DFT results

formula & case & functional & remark & quadrupole coupling C_Q of ⁶⁷Zn [MHz] \\
\hline
InGaZnO4 (amorphous, quench rate = 270 K/ps) & Zn atom (bonded to 4 O; 3.61 Å from the defect) at an O vacancy holding one H (charge -1; as H on metal; the missing O was bonded to 1 In and 3 Zn; nearest metals In at 1.6 Å, In at 1.8 Å, Zn at 2.0 Å, Zn at 3.6 Å and In at 3.9 Å) & LAK on r²SCAN geometries & such values missed their lab check; a learned potential made the glass; metals trap two of the electrons, and in HSE06 such forms are almost never as stable as charge +1; includes a lasting rearrangement of the glass & 42.5 \\